Calculated properties

Formula; Space group; Case; Theory; Remark; Result
amorphous Si3N4 surface bearing 4.3 fluorine atoms and 4.3 NH groups per square nanometer; -; etch step (*N)2(*NH)SiF + HF(g) + H2O(g) → (*N)2SiF2···*NH2 + H2O(g) (HF adding across the Si-N back bond (to *NH), with H2O as the proton's relay), reactive Si (initial bond lengths to F, N, N, N of 1.59, 1.69, 1.80, 1.84 Å), 1.16 nm² supercell; r2SCAN+rVV10; "its edge-sharing tetrahedra may be unusually reactive; one patch of a glass that a learned potential made; one site of one small amorphous model; other bonds change too; the surface is metastable, as it has a lower form"; zero-point contribution to ΔE_rxn from separated reactants to separated products 0.15 eV
transition state of the gas-phase reaction Hf(CH3O)(MeCp)2(CH3) + cyclo[OSiH2OSiH2OSiH2] → Hf(OSiH2OSiH2OSiH2OCH3)(MeCp)2(CH3); -; "singlet path; second reactant: a molecular model of a siloxane ring of three Si; surface modeled: silica"; ωB97X-D3(BJ); -; "imaginary frequency magnitude 107 cm-1; q_Hirshfeld (first reactant fragment) 0.25 e"
clean AlN(10-10) surface; -; ordered monolayer of the sulfonic acid C10H5F17O3S (R-SO3H → RSO3* + H*, R = 1H,1H,2H,2H-perfluorodecyl, H* on a surface anion), 1-molecule cell, 3.24 molecules/nm²; rev-vdW-DF2; -; "tail gauche bond count 0 per cell; mean count of surface attachment bonds 2 per molecule; average distance from the adsorbate's O to the surface Al atoms it is bonded to 1.89 angstrom"
HfB2; P6/mmm; Mg migration by the interstitial mechanism; r²SCAN; -; "magnetic moment of Mg in the lowest-energy state 0 μ_B; relaxation volume Ω_rel of the lowest-energy state 26.1 Å³; shortest Mg-B distance in the lowest-energy state 2.05 angstrom; shortest Mg-Hf distance in the lowest-energy state 2.60 angstrom"
α-cristobalite SiO2(101) surface with 4.9 single silanol groups per nm²; -; band of the antisymmetric deformation of CH3 bonded to Si (6 modes per cell) at the reacting site before the step O-SiMe3* + SiCl4 → O-SiCl3* + SiMe3Cl (earlier: SiMe3(NMe2) binds at O-H and loses NMe2 as HNMe2), 1.6 nm² surface cell; r2SCAN+rVV10; such values missed their lab check in r2SCAN+rVV10; "harmonic frequency ω of the band's lowest-frequency mode 1434 cm-1; highest harmonic normal-mode frequency within the band 1465 cm-1; harmonic vibrational frequency for an electric field normal to the surface 1460 cm-1; harmonic frequency for in-plane polarization 1448 cm-1"
TaTiN2; I41/amd, no. 141; migration of the zinc interstitial, ordered alloy; optB86b-vdW on r2SCAN geometries; not checked against measurements; "activation energy for migration in the [100] direction 0.66 eV; E_m (3D) 0.77 eV; dissolution energy of Zn at the rate-limiting saddle point (reference: bulk zinc) 9.72 eV"
the reaction CH3CHCH2NCH3* → CH3CHCHNCH3* + H* on Al/Cu-terminated θ-CuAl2(101); -; -; rev-vdW-DF2; "not checked against measurements; the surface itself rearranges"; energy of reaction with all species adsorbed separately 0.16 eV
the reactant complex of the gas-phase oxygen transfer Ru(CH3)Cp(CO) + N2O → RuO(CH3)Cp(CO) + N2; -; singlet; r2SCAN-D4//ωB97X-D3(BJ); not checked against measurements; enthalpy relative to the separated reactants at 298 K -21.6 kJ mol⁻¹
amorphous indium gallium oxide with an atomic In:Ga ratio of 1:2; -; "O atom (bonded to 2 In and 2 Ga; to 1 In and 2 Ga without the defect; 3.57 Å from the defect) at an O vacancy with one H 3.6 Å away (charge -1; as H on metal; the missing O was bonded to 1 In and 2 Ga; the metals nearest to the vacant site are In at 1.5 Å, Ga at 1.7 Å, In at 2.5 Å, Ga at 3.0 Å and Ga at 3.3 Å)"; r²SCAN; "not checked against measurements; a learned potential made the glass; metals trap two of the electrons, and in HSE06 such forms are almost never as stable as charge +1; without the cell's charged background, about 0.2 eV higher per unit of positive charge; with the core hole its sign may differ"; "initial-state O 1s binding energy relative to the average for oxygen in the defect-free film 0.10 eV; initial-state oxygen 1s core-electron binding energy minus that of the same atom without the defect -0.52 eV"
rutile germanium dioxide; -; gold replacing germanium, charge -1, spin 1, about D2h symmetry, nucleus: Ge with 6 O at 1.81 to 1.92 Å, 3.47 Å from the atom with the most spin, mean of 4 alike; DD-PBE0 on HSE06 geometries; the isotropic part lacks core polarization; "isotropic ⁷³Ge hyperfine constant -3.20 MHz; b(⁷³Ge) (hyperfine tensor with A∥ = a + 2b) -0.20 MHz"
Si(100)-(2×1) with F-saturated dimers (1 F on each dimer Si); -; one impact of a neutral 25 eV Xe atom, at normal incidence onto a 0 K slab, aimed 0.1 Å from the highest Si, flight line 0.59 Å from F (1.5 Å above the top) and 0.10 Å from Si (at the top), depth below the top host atom, heights above it negative; r2SCAN molecular dynamics; one trajectory, not a mean; "change in potential energy ΔU at t = 482.3 fs 11.96 eV; change in potential energy ΔU at t = 524.3 fs 11.87 eV"
unmodified copper (110); -; ordered monolayer of the thiol C6H6S (R-SH → RS* + ½ H2, R = phenyl), 2-molecule cell, 4.46 molecules/nm²; rev-vdW-DF2; "not checked against measurements; without the metal adatoms that real thiolates bind; a thicker slab binds a little more weakly"; "SAM formation energy per molecule vs the unfunctionalized surface and gas-phase precursor (negative if exothermic) -1.69 eV; reaction energy per unit area relative to the uncoated surface and gas-phase molecules (negative = favorable) -7.5 eV/nm²"
6-layer stack of H-MoTe2 in AbA BcB CaC AbA BcB CaC stacking; -; site letters run upward through the stack, cations lowercase and anions uppercase; rev-vdW-DF2; "not checked against measurements; sensitive to the choice of valence shells"; interlayer binding energy E_b per interface 22.86 meV Å⁻²
amorphous GeSe2; -; one CH4 molecule, at one cell's lowest site, centred 3.27 Å from the nearest atom of the undisturbed glass, closest contact H to Se 2.88 Å; rev-vdW-DF2 on r2SCAN+rVV10 geometries; "not checked against measurements; a learned potential made the glass"; dissolution energy (referenced to the free gas, negative if favorable) -0.21 eV
C (carbon); Fd-3m, no. 227; sodium at a substitutional site, total spin moment of 1 μB in the -2 charge state and 0 μB in the -3 charge state; r²SCAN; "an unsure charge correction; this method missed its lab check"; "charge-state transition level (2-/3-) referenced to the VBM 4.30 eV; charge-state transition level (2-/3-) under the CBM 0.06 eV"
adsorbed SiH3Cl → adsorbed SiH3 + adsorbed Cl on Co/Si-terminated CoSi(100) bearing 1.3 iPr-amd ligands per nm²; -; 1.56 nm² cell, iPr-amd: N,N'-diisopropylacetamidinate; RPBE//rev-vdW-DF2; "not checked against measurements; it may split as it lands"; energy of reaction with all species adsorbed separately -0.30 eV
Si2N2O; Cmc21; Al on Si's site next to N on O's site, charge 0, spin 1, about C1 symmetry, nucleus: N with 3 Si at 1.69 to 1.74 Å, 2.74 Å from the atom with the most spin; r2SCAN on HSE06 geometries; -; "¹⁴N nuclear quadrupole coupling constant -1.66 MHz; integrated spin magnetization in the atom's Voronoi volume 0.056 electrons"
the transition state of the gas-phase protolysis Si(OCH3)4 + HBr → SiBr(OCH3)3 + CH3OH; -; singlet path; ωB97X-D3(BJ); -; "Si-O distance (breaking bond) 1.88 angstrom; order of the breaking silicon-oxygen bond from Mayer analysis 0.68; H-Br distance (breaking bond) 2.16 angstrom; order of the breaking hydrogen-bromine bond from Mayer analysis 0.13; Si···Br separation in the nascent bond 2.54 angstrom; Mayer bond order of the forming Si-Br bond 0.68"
a-In–Ga–Zn–O with cation ratio In:Ga:Zn = 1:2:1; -; O atom (bonded to 2 In, 1 Ga and 1 Zn at 1.94 to 2.38 Å), sample 7, generated by quenching, no defect introduced; LAK on r2SCAN geometries; "such values missed their lab check; a learned potential made the glass"; ¹⁷O QCC (C_Q) -1.72 MHz
ordered Hf0.5Zr0.5O2; Cmmm, no. 65; interstitial nitrogen atom; r²SCAN; this charge state isn't settled; d_NN(N–Zr) at q = -5 2.12 angstrom
amorphous gallium zinc oxide with an atomic Ga:Zn ratio of 1:2; -; O atom (of those within 4 Å) whose 1s level changes most at an O vacancy (charge 0); r2SCAN with a full core hole; "such values missed their lab check; a learned potential made the glass; some sites include a lasting rearrangement of the glass"; "O K-edge absorption onset averaged over the 5 sites bonded to 1 Ga and 3 Zn (0.25 Mb threshold, 1 eV broadening, calibrated to the measured ZnO peak) 531.80 eV; O K-edge onset for O bonded to 4 Zn (σ = 0.25 Mb, 1 eV broadening, calibrated to expt. ZnO peak, avg. of 8 sites) 531.86 eV; 28-site mean of the normalised first moment M_1/M_0 of the O K-edge XAS (528–548 eV integration window, 1 eV broadening, calibrated against the measured ZnO peak) 538.66 eV; normalized first moment of the O K-edge XAS over 528–548 eV (1 eV broadening, energy axis aligned to the experimental ZnO peak, lowest of 28 sites) 538.28 eV; normalized first moment of the O K-edge XAS over 528–548 eV (1 eV broadening, energy axis aligned to the experimental ZnO peak, highest of 28 sites) 539.09 eV; 1σ spread of the O K-edge absorption centroid over 28 sites 0.19 eV"
Ta5N6; P63/mcm, no. 193; cobalt replacing tantalum, most favorable crystallographically distinct site; RPBE on r2SCAN geometries; not checked against measurements; heat of solution of cobalt (references: bulk Co and bulk Ta) 1.38 eV
InAl7N8; Cm; vanadium (V, which isn't a vacancy) on In's site, an ordered alloy; r²SCAN; -; "d_NN(V–N) at q = +2 1.84 angstrom; off-center displacement of V (charge state +2) 0.02 angstrom; d_NN(V–N) at q = +1 1.89 angstrom; off-center displacement of V (charge state +1) 0.04 angstrom; d_NN(V–N) at q = 0 1.97 angstrom; off-center displacement of V (charge state 0) 0.04 angstrom"
substitutional Y on the Ta site in amorphous Ta4N; -; mean across local environments, one per site; r²SCAN; "not checked against measurements; a learned potential made the glass"; site-substitution energy against elemental bulk Y and Ta 1.34 eV
the gas-phase silylation SiBr4 + Si2Cl6 → SiBr3SiCl3 + SiBrCl3; -; -; transition-state theory with Eckart tunneling on PBE0-D3(BJ)//ωB97X-D3(BJ); not checked against measurements; "log₁₀ of the rate coefficient in cm³ molecule⁻¹ s⁻¹ at 100 °C in the high-pressure limit -58.8; log₁₀ of the rate coefficient in cm³ molecule⁻¹ s⁻¹ at 200 °C in the high-pressure limit -49.6; log₁₀ of the rate coefficient in cm³ molecule⁻¹ s⁻¹ at 300 °C in the high-pressure limit -43.6; log₁₀ of the rate coefficient in cm³ molecule⁻¹ s⁻¹ at 400 °C in the high-pressure limit -39.4"
interstitial O near the interface of orthorhombic Hf0.5Zr0.5O2(100) on amorphous SiO2; -; 3.0 Å into the orthorhombic Hf0.5Zr0.5O2 from interface 2, bonded to 1 Hf + 2 Zr at charge +1, bonded to 1 Hf + 2 Zr at charge -2; r²SCAN; "one site in one model; a metastable level in HSE06; the defect moves or rebonds away from this site; its depth differs with its charge; the same calculation in HSE06 missed its lab check"; "trap energy above the o-Hf0.5Zr0.5O2 valence band maximum, 0/-1 transition 2.06 eV; trap energy above the o-Hf0.5Zr0.5O2 valence band maximum, -1/-2 transition 1.10 eV"
m-WO3(001), clean before modification, with 0.9 O nm⁻² converted to 2 Cl each; -; 1.08 nm² supercell; r2SCAN+rVV10; -; number of broken back bonds per cell 0
monoclinic hafnium oxide; -; complex formed by lanthanum replacing hafnium and tantalum replacing hafnium, charge +1, spin 1/2, about C1 symmetry, nucleus: Hf with 7 O at 2.02 to 2.23 Å, 3.12 Å from the atom with the most spin; DD-PBE0 on HSE06 geometries; the isotropic part lacks core polarization; "A_iso(¹⁷⁷Hf) -7.49 MHz; ¹⁷⁷Hf dipolar HFC A_dip (A∥ = A_iso + 2A_dip) -0.35 MHz"
NH-terminated TiN(111) (1 ML of NH on the sites of the next N layer); -; "surface N atom (bonded to 3 Ti, and to Ti of the adsorbate; 0.2 Å above the adsorbate-free surface's top heavy atom) beside the adsorbed product of the step N-Ti(C5H5)(NMe2)2* + NH3 → N-Ti(C5H5)(NH2)(NMe2)* + HNMe2 (earlier: TiCp(NMe2)3 binds at N-H and loses NMe2 as HNMe2), areal coverage of 1.08 per square nanometer"; r2SCAN ΔSCF on r2SCAN+rVV10 geometries; "its lab check passed, but had no case like this; an idealized termination; the product may have lower forms"; "N 1s core-level binding energy (CLBE, Fermi-level reference, aligned to one measured peak) 396.18 eV; N 1s binding energy shift relative to the substrate peak -1.04 eV; N 1s initial-state shift vs. the substrate line -1.04 eV; N 1s core-level shift from the substrate line (final-state part only) 0.00 eV"
La at the Σ9 (221)[1-10] symmetric tilt grain boundary in bcc Mo; -; one solute atom per 0.89 nm²; r²SCAN; this method missed its lab check; solute segregation energy to the lowest-energy site from a substitutional site in bulk Mo (negative if bound) -3.40 eV
ligand redistribution MoOF4(g) + SiCl4(g) → MoOClF3(g) + SiCl3F(g); -; -; PW6B95-D3(BJ)//ωB97X-D3(BJ); "not checked against measurements; part of the path wasn't followed, so the barrier may be higher"; relative enthalpy ΔH of the singlet TS at 298 K (separated reactants as zero) 66.9 kJ mol⁻¹
NbN (niobium nitride); P-6m2, no. 187; antimony replacing nitrogen; r²SCAN; -; "QTAIM atomic charge q(Sb) -0.62 e; μ(Sb) 0 μ_B; trace of the relaxation volume tensor 21.5 Å³; minimum Sb-Nb distance 2.45 angstrom; minimum Sb-N distance 2.96 angstrom"